Computed values

At the PBEsol on HSE06 geometries level, an oxygen divacancy in monoclinic HfO2 in P2_1/c (charge +1, spin 1/2, on the O site with 4 Hf at a mean 2.20 Å and the O site with 3 Hf at a mean 2.08 Å, about C1 symmetry, nucleus: O with 3 Hf at 2.05 to 2.10 Å, 3.64 Å from the atom with the most spin) shows a ¹⁷O Fermi contact term of -6.13 MHz, a uniaxial hyperfine constant b of the oxygen-17 nucleus (A∥ = a + 2b) of -2.33 MHz, a ¹⁷O nuclear quadrupole coupling e²Qq/h of 0.81 MHz and a Voronoi spin population of the atom of 0.034 electrons.
At the HSE06 level, silicon-site arsenic complexed with silicon-site germanium in α-quartz SiO2 in P3_221 (charge 0, spin 1/2, about C1 symmetry, nucleus: O with 1 Si at 1.63 Å and 1 As at 1.81 Å, 1.81 Å from the atom with the most spin) (remark: this charge is never the stable one) shows a ¹⁷O Fermi contact term of -103 MHz, a uniaxial hyperfine constant b of the oxygen-17 nucleus (A∥ = a + 2b) of -42.9 MHz, a ¹⁷O nuclear quadrupole coupling e²Qq/h of -6.13 MHz, a η_Q of 0.69, a Voronoi spin population of the atom of 0.242 electrons and a s-orbital spin population in the atom's PAW sphere of 0.013 electrons.
At the HSE06 level, gallium-site silicon complexed with a zinc-site vacancy in InGaZnO4 in P2/m (Ga and Zn ordered in rows, charge 0, spin 1/2, about C1 symmetry, nucleus: O with 2 Ga at 1.87 to 2.18 Å and 2 Zn at 2.01 to 2.03 Å, 2.54 Å from the atom with the most spin) (remark: this charge is never the stable one) shows a ¹⁷O Fermi contact term of -12.6 MHz, a uniaxial hyperfine constant b of the oxygen-17 nucleus (A∥ = a + 2b) of -13.4 MHz, a ¹⁷O nuclear quadrupole coupling e²Qq/h of -2.92 MHz, a η_Q of 0.21, a Voronoi spin population of the atom of 0.074 electrons and a s-orbital spin population in the atom's PAW sphere of 0.002 electrons.
According to DD-PBE0 on HSE06 geometries, P on O's site in wurtzite ZnO in P63mc (charge 0, spin 1/2, about C1 symmetry, nucleus: O with 4 Zn at 1.96 to 1.98 Å, 3.3 Å from the atom with the most spin) has a ¹⁷O Fermi contact term of -10.8 MHz, a uniaxial hyperfine constant b of the oxygen-17 nucleus (A∥ = a + 2b) of -4.87 MHz, a ¹⁷O nuclear quadrupole coupling e²Qq/h of -0.78 MHz and a Voronoi spin population of the atom of 0.029 electrons.
At the DD-PBE0 on HSE06 geometries level, hafnium-site germanium in ordered Hf0.5Zr0.5O2 in Pc (polar orthorhombic phase, Hf and Zr in alternate (001) planes, charge -1, spin 1/2, about C1 symmetry, nucleus: O with 2 Zr at 2.12 to 2.19 Å, 1 Hf at 2.20 Å and 1 Ge at 2.31 Å, 2.31 Å from the atom with the most spin) (remark: this charge is never the stable one) shows a ¹⁷O Fermi contact term of -75.0 MHz, a uniaxial hyperfine constant b of the oxygen-17 nucleus (A∥ = a + 2b) of -13.0 MHz, a ¹⁷O nuclear quadrupole coupling e²Qq/h of 1.07 MHz and a Voronoi spin population of the atom of 0.091 electrons.
According to PBEsol on HSE06 geometries, aluminum-site copper in alpha-Al2O3 (charge +1, spin 1/2, about C1 symmetry, nucleus: O with 1 Cu at 1.86 Å and 3 Al at 1.90 to 2.05 Å, 1.86 Å from the atom with the most spin) has a ¹⁷O Fermi contact term of -3.68 MHz, a uniaxial hyperfine constant b of the oxygen-17 nucleus (A∥ = a + 2b) of 1.77 MHz, a ¹⁷O nuclear quadrupole coupling e²Qq/h of -8.17 MHz and a Voronoi spin population of the atom of -0.011 electrons.
At the DD-PBE0 on HSE06 geometries level, interstitial H in alpha-quartz GeO2 in P3121 (charge 0, spin 1/2, about C1 symmetry, nucleus: O with 2 Ge at 1.74 to 1.76 Å, 3.17 Å from the atom with the most spin) (remark: this charge is never the stable one) shows a ¹⁷O Fermi contact term of -19.4 MHz, a uniaxial hyperfine constant b of the oxygen-17 nucleus (A∥ = a + 2b) of -1.14 MHz, a ¹⁷O nuclear quadrupole coupling e²Qq/h of -7.77 MHz and a Voronoi spin population of the atom of 0.023 electrons.
According to HSE06, oxygen-site nitrogen in zircon-type HfSiO4 (charge +3, spin 1, about C1 symmetry, nucleus: O with 1 N at 1.29 Å, 1 Si at 1.77 Å and 1 Hf at 2.68 Å, 1.29 Å from the atom with the most spin) (remark: this charge is never the stable one; a lower, rearranged state exists) has a ¹⁷O Fermi contact term of -17.6 MHz, a uniaxial hyperfine constant b of the oxygen-17 nucleus (A∥ = a + 2b) of 13.7 MHz, a ¹⁷O nuclear quadrupole coupling e²Qq/h of -9.84 MHz, a η_Q of 0.47, a Voronoi spin population of the atom of 0.299 electrons and a s-orbital spin population in the atom's PAW sphere of 0.005 electrons.